Compound; System; Functional; Remark; Result
amorphous In-Ga-Zn-O (In:Ga:Zn = 5:1:6); "Zn atom (bonded to 5 O; 3.99 Å from the defect) at an O vacancy holding one H (charge -1; as H on metal; the missing O was bonded to 4 Zn; nearest metals Zn at 1.8 Å, Zn at 1.9 Å, Zn at 2.1 Å, Zn at 2.1 Å and Ga at 3.5 Å)"; LAK on r²SCAN geometries; "such values missed their lab check; a learned potential made the glass; it may ionize in a larger cell; metals trap two of the electrons, and in HSE06 such forms are almost never as stable as charge +1"; ⁶⁷Zn quadrupolar coupling constant C_Q 20.6 MHz
amorphous In-Ga-Zn-O (In:Ga:Zn = 3:1:2); "O atom (of a hydroxyl; neighbours Ga at 1.86 Å (which has 5 O), In at 2.11 Å (6 O); H at 1.015 Å; 1.01 Å from the defect) at interstitial H (charge +1; as a hydroxyl; nearest metals Ga at 2.3 Å, In at 2.7 Å, In at 2.7 Å, In at 2.9 Å and In at 2.9 Å)"; r²SCAN with half a core hole; "such values missed their lab check; a learned potential made the glass; includes a lasting rearrangement of the glass"; "chemical shift of the O K absorption edge onset vs. the same atom with the defect absent 1.40 eV; shift in the center of gravity of the O K-edge absorption relative to the same atom without the defect 1.92 eV"